Calculated properties

A (010)-oriented film of RuTa (around 10 angstroms thick, outermost ruthenium swapped out for cobalt) was studied in PBEsol, where its net spin moment equals 0.21 μB per atom.
The (100) surface plane of LaO2 (Immm) (d_slab = 11.1 Å) was studied in HSE06, where its avg. NN distance rNN equals 1.993 Å, its vertical distance between the film's topmost and bottommost nuclei equals 9.434 Å and its minimum interatomic distance equals 1.470 Å.
Cd incorporated on the Sc sublattice in MnScLi2S4 (P2/m) (1 in every 4 substituted) was studied in HSE06, where its DOS near EF (about ±0.4 eV) equals 0.115 states/eV per atom, its spin polarisation of the electronic states near the Fermi level equals 89.68 %, its total spin moment ms of the cell equals 15 Bohr magnetons and its largest atomic spin magnetic moment equals 3.961 Bohr magnetons.
Within PBEsol, the (11-20) surface of NiTe (R3m) (15.5 Å film) is found to have a WF of 4.64 eV.
The (11-20) surface plane of Zn3CdS2Te2 (P3m1) (d_slab = 4.1 Å) was studied in HSE06, where its calculated Eg (direct) equals 3.387 eV.
AlCo2Fe2 (R-3m) was studied in EAM (force field), where its elastic stiffness constant C44 equals 59.17 GPa, its VRH Poisson's ratio equals 0.307, its longitudinal wave velocity of the polycrystalline aggregate equals 5.851 km s⁻¹, its vt (polycrystal) equals 3.090 km s⁻¹ and its Debye temperature (elastic) equals 448.3 K.
The (10-10) surface plane of ZnTi6As2 (P-62m) (d_slab = 17.8 Å) was studied in SCAN+rVV10 (remark: doubtful: it includes the strain energy of another functional's geometry), where its γ_surf equals 2.23 J m⁻².
NiFeHf6 (Fmmm) was studied in PBEsol, where its DOS near EF (about ±0.4 eV) equals 1.018 states/eV per atom.
C54 TiGe2 (Fddd) was studied in LDA, where its DOS near EF (about ±0.2 eV) equals 0.364 states/eV per atom.
Within PET-OMat-S (machine-learned potential), Ag2CdGeS4 (I-4) is found to have a volume per atom of 23.7 Å^3/atom.
In substituting for Mg in Mg2Ni3As (P63/mmc) (1 in 12) was studied in mBEEF (remark: doubtful: it includes the strain energy of another functional's geometry), where its substitutional energy equals 0.55 eV.
Ga8Cd2Sb8TeS (Pm) was studied in r2SCAN, where its average S nearest-neighbor distance equals 2.334 Å and its average Te nearest-neighbor distance equals 2.620 Å.